Calculated properties

According to r2SCAN + spin-orbit coupling, electrons in Li3NbO4 (I-43m) has a thermopower at 300 K for a doping level of 1e+18 cm⁻³ of -636 μV/K, a thermopower at 300 K for a doping level of 1e+19 cm⁻³ of -438 μV/K, a thermopower at 300 K for a doping level of 1e+20 cm⁻³ of -245 μV/K and a thermopower at 300 K for a doping level of 1e+21 cm⁻³ of -88 μV/K.
At the r2SCAN + spin-orbit coupling level, positive charge carriers (holes) in PdLa₂CaO₆ (P2₁/c) shows a thermopower at 300 K for a doping level of 1e+18 cm⁻³ of 727 μV/K, a thermopower at 300 K for a doping level of 1e+19 cm⁻³ of 529 μV/K, a thermopower at 300 K for a doping level of 1e+20 cm⁻³ of 332 μV/K and a thermopower at 300 K for a doping level of 1e+21 cm⁻³ of 144 μV/K.
According to HSE06 + spin-orbit coupling, positive charge carriers (holes) in ZnK₂Si₂O₆ (C222₁) (remark: The holes are so heavy that they may hop rather than move in bands, which the calculation assumes) has a thermopower at 300 K for a doping level of 1e+18 cm⁻³ of 743 μV/K, a thermopower at 300 K for a doping level of 1e+19 cm⁻³ of 545 μV/K, a thermopower at 300 K for a doping level of 1e+20 cm⁻³ of 348 μV/K and a thermopower at 300 K for a doping level of 1e+21 cm⁻³ of 162 μV/K.
According to HSE06 + spin-orbit coupling, positive charge carriers (holes) in ordered W₀.₅Mo₀.₅Se₂ (P6̄m2) has a thermopower at 300 K for a doping level of 1e+18 cm⁻³ of 490 μV/K, a thermopower at 300 K for a doping level of 1e+19 cm⁻³ of 295 μV/K, a thermopower at 300 K for a doping level of 1e+20 cm⁻³ of 122 μV/K and a thermopower at 300 K for a doping level of 1e+21 cm⁻³ of 27 μV/K.
At the HSE06 + spin-orbit coupling level, free carriers (electrons) in PbFCl-type CaHBr shows a thermopower at 300 K for a doping level of 1e+18 cm⁻³ of -524 μV/K, a thermopower at 300 K for a doping level of 1e+19 cm⁻³ of -329 μV/K, a thermopower at 300 K for a doping level of 1e+20 cm⁻³ of -154 μV/K and a thermopower at 300 K for a doping level of 1e+21 cm⁻³ of -41 μV/K.
At the r2SCAN + spin-orbit coupling level, holes in Ba2NBr (R-3m) (remark: The undoped crystal's own electrons and holes change the coefficient by 10 μV/K or more up to 10¹⁸ per cm³ at 900 K, and the second set's often at heavier doping and lower temperature too. Those values hang on the gap, and on giving electrons and holes the same relaxation time. r2SCAN usually makes a gap too narrow. HSE06 gives these bands a gap of 1.90 eV) shows a thermopower at 300 K for a doping level of 1e+18 cm⁻³ of 688 μV/K, a thermopower at 300 K for a doping level of 1e+19 cm⁻³ of 490 μV/K, a thermopower at 300 K for a doping level of 1e+20 cm⁻³ of 295 μV/K and a thermopower at 300 K for a doping level of 1e+21 cm⁻³ of 121 μV/K.
According to r2SCAN + spin-orbit coupling, holes in UO2(H2AsO4)2·H2O (C2/c) (remark: The holes are so heavy that they may hop rather than move in bands, which the calculation assumes) has a thermopower at 300 K for a doping level of 1e+18 cm⁻³ of 690 μV/K, a thermopower at 300 K for a doping level of 1e+19 cm⁻³ of 492 μV/K, a thermopower at 300 K for a doping level of 1e+20 cm⁻³ of 294 μV/K and a thermopower at 300 K for a doping level of 1e+21 cm⁻³ of 98 μV/K.
According to r2SCAN + spin-orbit coupling, electrons in AgBi(SO4)2 (R-3) has a thermopower at 300 K for a doping level of 1e+18 cm⁻³ of -560 μV/K, a thermopower at 300 K for a doping level of 1e+19 cm⁻³ of -363 μV/K, a thermopower at 300 K for a doping level of 1e+20 cm⁻³ of -180 μV/K and a thermopower at 300 K for a doping level of 1e+21 cm⁻³ of -52 μV/K.
At the r2SCAN + spin-orbit coupling level, holes in BeSnN2 (Pna21) shows a thermopower at 300 K for a doping level of 1e+18 cm⁻³ of 508 μV/K, a thermopower at 300 K for a doping level of 1e+19 cm⁻³ of 313 μV/K, a thermopower at 300 K for a doping level of 1e+20 cm⁻³ of 149 μV/K and a thermopower at 300 K for a doping level of 1e+21 cm⁻³ of 74 μV/K.
At the r2SCAN + spin-orbit coupling level, positive charge carriers (holes) in Bi₂CaO₆ (P3̄1m) (remark: The holes are so heavy that they may hop rather than move in bands, which the calculation assumes) shows a thermopower at 300 K for a doping level of 1e+18 cm⁻³ of 777 μV/K, a thermopower at 300 K for a doping level of 1e+19 cm⁻³ of 579 μV/K, a thermopower at 300 K for a doping level of 1e+20 cm⁻³ of 382 μV/K and a thermopower at 300 K for a doping level of 1e+21 cm⁻³ of 194 μV/K.
At the r2SCAN + spin-orbit coupling level, free carriers (electrons) in cryolite-type GaNa₃F₆ shows a thermopower at 300 K for a doping level of 1e+18 cm⁻³ of -422 μV/K, a thermopower at 300 K for a doping level of 1e+19 cm⁻³ of -230 μV/K and a thermopower at 300 K for a doping level of 1e+20 cm⁻³ of -77 μV/K.
At the HSE06 + spin-orbit coupling level, positive charge carriers (holes) in Ta₆Mg₃O₁₁ (P3̄m1) shows a thermopower at 300 K for a doping level of 1e+18 cm⁻³ of 554 μV/K, a thermopower at 300 K for a doping level of 1e+19 cm⁻³ of 357 μV/K, a thermopower at 300 K for a doping level of 1e+20 cm⁻³ of 175 μV/K and a thermopower at 300 K for a doping level of 1e+21 cm⁻³ of 55 μV/K.